First-principles data

a-SiO2 (4.1 OH/nm²), bis(2,4-dimethylpentadienyl)ruthenium adsorbed, supercell area of 1.45 nm² by transition-state theory on HSE06-D3(BJ)//r2SCAN+rVV10 (remark: not checked against measurements; one patch of a glass that a learned potential made; the slab has a lower form) -> Arrhenius activation energy of molecular desorption (250 °C) 1.24 eV, log10 of the rate constant of molecular desorption in s⁻¹ (150 °C) 3.2, log10 of the rate constant of molecular desorption in s⁻¹ (250 °C) 6.0, log10 of the rate constant of molecular desorption in s⁻¹ (350 °C) 7.9, log10 of the rate constant of molecular desorption in s⁻¹ (450 °C) 9.3